compound	symmetry	functional	mean hole effective mass mh* [m_e]
tetragonal MgHgSe₂	I4̄2d, no. 122	r2SCAN, without spin-orbit coupling, averaged at 300 K, over all directions	1.03
MgHgSn2P4	I-4	r2SCAN, without spin-orbit coupling, averaged at 300 K, over all directions	0.53